DFT results

We ran hybrid DFT (HSE06) on interstitial H near the interface of orthorhombic HfO2(100) on amorphous SiO2 (1.9 Å into the amorphous SiO2 from interface 1, bonded to 1 O at charge +1, bonded to 1 Si at charge -1) (remark: one site in one model; a metastable level; the H stays a proton, with its electrons on the stack's own atoms; its depth differs with its charge; this method missed its lab check) and found that its Fermi energy, from the orthorhombic HfO2 VBM, at which charge states 0 and -1 are equally stable is 2.55 eV, its (0/-1) defect level below E_C of o-HfO2 is 3.48 eV, its 0/-1 trap level above the valence band edge of amorphous SiO2 is 3.08 eV and its E_C − E_t (0/-1, a-SiO2) is 4.39 eV.